When W/Pd(100) (single adatom) is calculated with transition-state theory on PBEsol (remark: the same calculation in r2SCAN+rVV10 missed its lab check on barriers; the adatom is metastable, as it's lower once it enters or rearranges the surface), the surface-diffusion hop rate per path, lowest-barrier direction, 25 °C is 1.4e-29 s⁻¹, the surface-diffusion hop rate per path, lowest-barrier direction, 100 °C is 3e-21 s⁻¹, the surface-diffusion hop rate per path, lowest-barrier direction, 250 °C is 9.3e-12 s⁻¹ and the surface-diffusion hop rate per path, lowest-barrier direction, 400 °C is 1.7e-06 s⁻¹.

When a carbon–magnesium defect pair (C_N–Mg_B) in c-boron nitride (charge -1, spin 1/2, about C3v symmetry, nucleus: Mg with 3 N at 1.83 Å and 1 C at 1.88 Å, part of the defect, 1.88 Å from the atom with the most spin) is calculated with HSE06 hybrid DFT (remark: the isotropic part lacks core polarization), the smallest-magnitude principal value of the ²⁵Mg hyperfine tensor is -29.7 MHz, the intermediate-magnitude principal value of the ²⁵Mg hyperfine tensor is -29.7 MHz and the largest-magnitude ²⁵Mg A-tensor eigenvalue is -50.5 MHz.

We ran ωB97M-V//ωB97X-D3(BJ) on the gas-phase dissociative ionization e⁻ + PMe2(NiPr2) → PMe(NiPr2) + CH3⁺ + 2 e⁻ (remark: not checked against measurements) and found that its thermodynamic energy threshold E_thr at 0 K is 12.79 eV.

We ran HSE06 hybrid DFT on a magnesium–titanium defect pair (Mg_Hf–Ti_Hf) in monoclinic hafnium(IV) oxide (P2_1/c) (net spin moment: 1 μB for charge -1, 0 μB for charge -2) (remark: one charge is never the lowest (negative U)) and found that its charge-state transition level (−2/−1) referenced to the VBM is 1.03 eV and its charge-state transition level (−2/−1) under the CBM is 4.69 eV.

When a niobium-for-germanium substitution in ordered GeSe0.75S0.25 (P-1) (ordered alloy, Wyckoff 2i, site coordination 1 S + 2 Se, d_avg = 2.53 Å) is calculated with r²SCAN+rVV10 with HSE06 band edges, the zero-phonon line for electron capture in charge state +1 is 0.91 eV, the Franck-Condon shift dFC for capture of an electron by a center of charge +1 is 0.49 eV and the classical nonradiative multiphonon (NMP) barrier for electron capture in charge state +1 is 0.09 eV.

We ran r²SCAN molecular dynamics on one impact of a neutral 25 eV He atom on clean W(100) (normal incidence, impact parameters 1.16 and 1.63 Å to two top-layer W atoms, slab at 0 K, depth measured from the topmost host atom, positive inward) (remark: one trajectory, not a mean) and found that its potential energy change ΔV at 400 fs along the trajectory is 13.99 eV.

When PH3 adsorbed on GaAs(110) carrying a single OH on every top-layer Ga and a single H on every top-layer As (0.74 intact molecules per nm²) is calculated with ωB97M-V//r²SCAN+rVV10 (remark: not checked against measurements; the surface is metastable, as it has a lower form), the binding energy to the surface (negative if bound) is -0.30 eV.

We ran HSE06-D3(BJ)//r²SCAN+rVV10 on the etch step (*Ge)(*GeH)2Ge(NH2) + HCl(g) → (*Ge)(*GeH)GeCl(NH2) + *GeH2 (HCl breaking the Ge-Ge chain bond) on H-covered Ge(110) with one adatom bound to each topmost Ge (simulation cell of 1.36 nm²) (remark: not checked against measurements; a proton is already shared or passed in the adsorbed state) and found that its initial-state adsorption energy Ead (negative for binding) is -0.67 eV.

When (001)-oriented polar orthorhombic Hf0.5Zr0.5O2 (space group Pca2_1) between short-circuited tantalum-terminated TaN(111) electrodes (8 cation planes thick, ordered alloy, rock-salt TaN strained to fit the film, abrupt single-domain model, polarization counted from cubic fluorite, with 1/2 H added for each outermost cation at its top interface, at the bottom electrode) is calculated with LDA on r²SCAN+rVV10 geometries (remark: the same calculation in r2SCAN+rVV10 missed its lab check; an electrode reconstructed; includes any change in the interface's bonding), the ΔφBn on switching P from pointing toward the electrode to pointing away from it is -0.74 eV.

When the dissociation of adsorbed CH3OH into adsorbed CH2OH and H on PF3-precovered Ir(111) (2.9 PF3 per nm²) (in-plane cell area 1.03 nm²) is calculated with RPBE//rev-vdW-DF2 (remark: not checked against measurements), the energy change of the surface reaction, each species adsorbed on its own is 0.01 eV.

When Au on Ta's site in Ta3N5 (Cmcm) (on the 8f site with 6 N neighbours at a mean 2.09 Å) is calculated with HSE06 hybrid DFT (remark: spin-orbit coupling matters here, and is left out; less sure for a partly filled d or f shell), the charge-state transition level (−2/0) referenced to the VBM is 1.25 eV, the charge-state transition level (−2/0) under the CBM is 1.02 eV, the charge-state transition level (−4/−2) referenced to the VBM is 1.53 eV and the charge-state transition level (−4/−2) under the CBM is 0.74 eV.

We ran r2SCAN meta-GGA on an O atom (bonded to 2 In and 1 Ga; 3.51 Å from the defect) at an O vacancy with one H 2.1 Å away (charge -1; as H on metal; the missing O was bonded to 1 Ga and 2 Zn; the metals nearest to the vacant site are Zn at 1.4 Å, Ga at 1.6 Å, Zn at 2.8 Å, Zn at 3.4 Å and Zn at 3.6 Å) in amorphous InGaZnO4 (remark: such values missed their lab check; a learned potential made the glass; metals trap two of the electrons, and in HSE06 such forms are almost never as stable as charge +1) and found that its ¹⁷O C_Q is 5.39 MHz and its EFG asymmetry parameter η is 0.22.